a-GaZnO (Ga:Zn = 5:1), O atom (neighbours Ga at 1.86 Å (which has 4 O), Ga at 1.93 Å (3 O), Ga at 1.94 Å (5 O); 2.71 Å from the defect) at an O vacancy holding one H (charge 0; as H on metal; the missing O was bonded to 2 Ga and 1 Zn; nearest metals Ga at 1.6 Å, Zn at 2.1 Å, Ga at 2.8 Å, Ga at 3.1 Å and Ga at 3.2 Å)
functional: HSE06 on r2SCAN geometries
remark: not checked against measurements; a learned potential made the glass; this form is never the stable one in HSE06
¹⁷O isotropic hfcc: -109 MHz
smallest-magnitude principal value of the ¹⁷O hyperfine tensor: -96.0 MHz
principal ¹⁷O HFCC (middle in magnitude): -97.0 MHz
principal value of A(¹⁷O) with the largest magnitude: -134 MHz

underdense amorphous InGaZnO4 of density 5.53 g/cm³, O atom (neighbours Ga at 1.85 Å (which has 5 O), In at 2.10 Å (4 O), In at 2.11 Å (5 O); 2.75 Å from the defect) at an O vacancy holding one H (charge 0; as H on metal; the missing O was bonded to 2 In and 1 Ga; nearest metals In at 1.7 Å, In at 2.1 Å, Ga at 2.9 Å, Zn at 3.0 Å and Ga at 3.1 Å)
functional: LAK on r2SCAN geometries
remark: not checked against measurements; a learned potential made the glass; it may ionize in a larger cell; this form is never the stable one in HSE06
¹⁷O isotropic hfcc: -50.6 MHz
smallest-magnitude principal value of the ¹⁷O hyperfine tensor: -40.1 MHz
principal ¹⁷O HFCC (middle in magnitude): -40.4 MHz
principal value of A(¹⁷O) with the largest magnitude: -71.3 MHz

a-InGaO (In:Ga = 3:1), O atom (neighbours Ga at 1.85 Å (which has 3 O), In at 2.23 Å (5 O), In at 2.27 Å (6 O); 3.12 Å from the defect) at an O vacancy with one H 2.6 Å away (charge 0; as H on metal; the missing O was bonded to 2 In and 1 Ga; the metals nearest to the vacant site are Ga at 1.9 Å, In at 2.3 Å, In at 2.3 Å, Ga at 3.0 Å and In at 3.4 Å)
functional: DFT-r2SCAN
remark: not checked against measurements; a learned potential made the glass; this form is never the stable one in HSE06
¹⁷O isotropic hfcc: -46.9 MHz
smallest-magnitude principal value of the ¹⁷O hyperfine tensor: -32.4 MHz
principal ¹⁷O HFCC (middle in magnitude): -32.8 MHz
principal value of A(¹⁷O) with the largest magnitude: -75.7 MHz

amorphous Ga2O3, O atom (neighbours Ga at 1.85 Å (which has 4 O), Ga at 1.88 Å (4 O), Ga at 1.98 Å (4 O); 5.57 Å from the defect) at an O vacancy (charge +1; the missing O was bonded to 3 Ga; nearest metals Ga at 1.9 Å, Ga at 2.2 Å, Ga at 3.1 Å, Ga at 3.1 Å and Ga at 3.2 Å)
functional: DFT-r2SCAN
remark: not checked against measurements; a learned potential made the glass; this form is never the stable one in HSE06
¹⁷O isotropic hfcc: -153 MHz
smallest-magnitude principal value of the ¹⁷O hyperfine tensor: -138 MHz
principal ¹⁷O HFCC (middle in magnitude): -139 MHz
principal value of A(¹⁷O) with the largest magnitude: -182 MHz

a-InGaO (In:Ga = 1:5), O atom (neighbours Ga at 1.89 Å (which has 3 O), Ga at 1.90 Å (4 O), Ga at 1.92 Å (4 O); 2.17 Å from the defect) at an O vacancy holding one H (charge 0; as H on metal; the missing O was bonded to 1 In and 2 Ga; nearest metals Ga at 1.7 Å, In at 1.9 Å, Ga at 2.3 Å, Ga at 3.3 Å and In at 3.4 Å)
functional: DFT-r2SCAN
remark: not checked against measurements; a learned potential made the glass; this form is never the stable one in HSE06
¹⁷O isotropic hfcc: -88.0 MHz
smallest-magnitude principal value of the ¹⁷O hyperfine tensor: -78.0 MHz
principal ¹⁷O HFCC (middle in magnitude): -79.0 MHz
principal value of A(¹⁷O) with the largest magnitude: -106 MHz

amorphous InGaZnO_x (In/Ga/Zn molar ratio 3/1/1), O atom (neighbours In at 2.08 Å (which has 4 O), In at 2.21 Å (5 O), In at 2.32 Å (6 O), In at 2.34 Å (4 O); 3.19 Å from the defect) at an O vacancy holding one H (charge 0; as H on metal; the missing O was bonded to 1 In and 3 Zn; nearest metals Zn at 2.0 Å, Zn at 2.0 Å, In at 2.2 Å, Zn at 2.8 Å and In at 3.0 Å)
functional: HSE06 on r2SCAN geometries
remark: not checked against measurements; a learned potential made the glass; it may ionize in a larger cell; this form is never the stable one in HSE06
¹⁷O isotropic hfcc: -132 MHz
smallest-magnitude principal value of the ¹⁷O hyperfine tensor: -111 MHz
principal ¹⁷O HFCC (middle in magnitude): -111 MHz
principal value of A(¹⁷O) with the largest magnitude: -174 MHz

amorphous In-Zn oxide (In:Zn = 5:1), O atom (neighbours Zn at 1.96 Å (which has 4 O), In at 2.11 Å (5 O), In at 2.20 Å (4 O), In at 2.27 Å (6 O); 2.42 Å from the defect) at an O vacancy with one H 2.6 Å away (charge 0; as H on metal; the missing O was bonded to 3 In; the metals nearest to the vacant site are In at 2.0 Å, In at 2.1 Å, In at 2.3 Å, Zn at 3.3 Å and Zn at 3.3 Å)
functional: HSE06 on r2SCAN geometries
remark: not checked against measurements; a learned potential made the glass; it may ionize in a larger cell; this form is never the stable one in HSE06
¹⁷O isotropic hfcc: -106 MHz
smallest-magnitude principal value of the ¹⁷O hyperfine tensor: -91.0 MHz
principal ¹⁷O HFCC (middle in magnitude): -92.0 MHz
principal value of A(¹⁷O) with the largest magnitude: -134 MHz

amorphous In-Ga-Zn oxide (In:Ga:Zn = 1:1:4), O atom (neighbours Ga at 1.85 Å (which has 4 O), Zn at 1.94 Å (4 O), In at 2.05 Å (2 O); 3.57 Å from the defect) at an O vacancy holding one H (charge 0; as H on metal; the missing O was bonded to 1 In and 2 Zn; nearest metals Zn at 1.8 Å, Zn at 1.9 Å, In at 2.5 Å, Zn at 2.8 Å and In at 3.0 Å)
functional: LAK on r2SCAN geometries
remark: not checked against measurements; a learned potential made the glass; this form is never the stable one in HSE06
¹⁷O isotropic hfcc: -45.8 MHz
smallest-magnitude principal value of the ¹⁷O hyperfine tensor: -27.6 MHz
principal ¹⁷O HFCC (middle in magnitude): -27.8 MHz
principal value of A(¹⁷O) with the largest magnitude: -82.1 MHz